Calculated properties

At the HSE06 level, AuNi2 [I4/mmm] (remark: doubtful: the cell isn't fully relaxed) shows a calculated band gap of 0.0 eV.
According to SCAN0, MgAl2O4 spinel [Fd-3m] has a calculated band gap of 8.4 eV.
According to vdW-DF-cx, SnSiC [Imm2] has a calculated band gap of 0.0 eV.
According to PBEsol, AlGa2In2As3P2 [Cm] has a calculated band gap of 0.6 eV.
At the HSE06 level, InCuGeS4 [I-4] (+3% biaxial (100) strain at constant perpendicular cell length) shows a calculated band gap of 2.2 eV.
At the RS-DDH level, Al3AsSb2 [I-4m2] (+1.5% uniaxial strain along [001]) shows a calculated band gap of 1.4 eV.
According to HSE06, CuAu-ordered copper indium sulfide [P-4m2] (+1% biaxial strain parallel to (100)) has a calculated band gap of 1.1 eV. In the lab, unstrained CuInS2 (I-42d) shows a band gap of 1.57 eV.
According to GFN1-xTB (tight binding), graphite (C) [P63/mmc] (+3.6% shear strain between [11-20] and [0001]) has a calculated band gap of 0.0 eV. Measurements on unstrained C (graphite, P63/mmc) find a band gap of 0.0 eV (0 K).
At the HSE06 level, NiCu2Ir2 [C2/m] shows a calculated band gap of 0.0 eV.
At the PBEsol level, Al3Ga3P2Sb4 [P3m1] (uniaxial [11-20] strain of -1.5%) shows a calculated band gap of 0.0 eV.
According to HSE06, SrCaNI [P-6m2] has a calculated band gap of 3.0 eV.
According to AM05, BaCuGaGe2 [I-4m2] has a calculated band gap of 0.0 eV.
At the HISS level, Ni2Ag4Ti2B [I4/mmm] shows a calculated band gap of 0.0 eV.
According to optB86b-vdW, Ga3Ba2Si [P6/mmm] (-1% biaxial strain parallel to (11-20)) has a calculated band gap of 0.0 eV.
At the PBEsol level, AgGe [Cmcm] shows a calculated band gap of 0.0 eV.
According to HISS, InSn2Au3 [P-6m2] has a calculated band gap of 0.0 eV.
According to HSE06, AlBN2 [Cm] has a calculated band gap of 3.6 eV.
At the r2SCAN+D3(BJ)-ATM level, LuLiSi2O6 [R-3] shows a calculated band gap of 5.3 eV.
According to HSE06, CaSr3BaTe5 [Cm] has a calculated band gap of 2.2 eV.
At the vdW-DF-cx level, WP (tungsten phosphide) [I4_1md] shows a calculated band gap of 0.0 eV. When WP (B31, Pnma) is measured, the band gap is 0 eV (a metal, no gap).
According to r2SCAN+SOC, CaB2HfO6 [R-3c] (-3.6% biaxial strain parallel to (0001)) has a calculated band gap of 5.6 eV.
At the DD-RSH-CAM level, Zn2HgCdTe4 [Cm] (uniaxial [100] strain of -1%) shows a calculated band gap of 1.4 eV.
According to M06, Al2CO (aluminum monoxycarbide) [R-3m] (+1% biaxial strain parallel to (11-20)) has a calculated band gap of 2.5 eV.
According to r2SCAN+SOC, Ga7NAs6 [R3m] has a calculated band gap of 0.0 eV.